With r2SCAN+rVV10, we obtain for a top Ga atom (originally bonded to 6 F) carrying 3 Cl (the surface has 3 F fewer) on GaF3(01-12) at its sixfold site (2.01 nm² cell) (remark: a state may be metastable) a Bader partial charge on the gallium atom of 1.94 e, a net Bader charge of all ligands of -1.58 e, an outward displacement of the Ga atom of 0.19 angstrom, a shortest Ga-surface bond distance, d_min of 1.93 angstrom and a number of surface atoms still bonded to the Ga atom of 3.